Simulation summary

An F atom (bonded to C; one of 6 alike) of intact adsorbed octafluorocyclobutane on hydroxylated monoclinic HfO2(-111), with 2.3 terminal OH and 2.3 bridging OH per nm² (coverage 0.76 per nm²) was studied in r²SCAN ΔSCF on r²SCAN+rVV10 geometries (remark: not checked against measurements), where its F 1s binding energy shift relative to F bonded to C in gas-phase C₄F₈ equals -0.41 eV, its initial-state contribution to the fluorine 1s chemical shift from fluorine bonded to carbon in C₄F₈ vapour equals 0.39 eV and its final-state contribution to the F 1s core-level shift relative to F bonded to C in gas-phase C₄F₈ equals -0.80 eV.